GGA-PBEsol predicts that an ordered alloy with Ge on 1 of 16 Si sites in Si (Fd-3m) (neutral Si15Ge cell of symmetry F-43m, in tension along [111], other stresses relaxed) (remark: not checked against measurements; earlier instabilities weren't tested) has an ideal tensile strength (first maximum of the true stress) of 19.8 GPa, an engineering strain at the peak of the tensile stress–strain curve of 17.5 % and a change in ideal tensile strength relative to the pure host of -2.0 %.